Computed values

Q: What does PET-MAD (a learned potential) give for the S hop along Si2+–O–Si4+ (Si(001)/SiO2 interface, model A, crossing 29, θ(Si–O–Si) = 171°)?
A: The formation energy with respect to the atom in crystalline silicon is 1.89 eV and the migration energy barrier is 0.766 eV.